DFT results

crystal & system & method & remark & result \\
\hline
an O vacancy in amorphous In-W oxide (In:W = 14:1) & mean over 5 sites with 3 In around the O site & HSE06 hybrid DFT & a learned potential made the glass; probably too shallow; leaves out levels buried in the valence band; some of its traps are shallow in r2SCAN, and may ionise in a larger cell & filled Kohn-Sham defect level relative to the conduction band minimum (charge 0) -0.73 eV \\
H_i in a-Sn-Zn-O (Sn:Zn = 1:1) & mean value over the sites & r2SCAN meta-GGA & a learned potential made the glass; not checked against measurements; leaves out levels buried in the valence band, so may be too shallow; some of its traps are shallow in r2SCAN, and may ionise in a larger cell & filled Kohn-Sham defect level relative to the conduction band minimum (charge -1, as a hydroxyl beside two trapped electrons) -0.31 eV \\